(110) AgAs₃O₈ surface (C2/m), top layer half a layer of AgAs, then 2 O, from the bulk band edges; hybrid DFT (HSE06); electron affinity: 4.5 eV
barium niobium oxide BaNb₈O₁₄ (Pbam), (010) face, top layer O, then half a layer of O and 2 Nb, from the bulk band edges; hybrid DFT (HSE06); electron affinity: 5.6 eV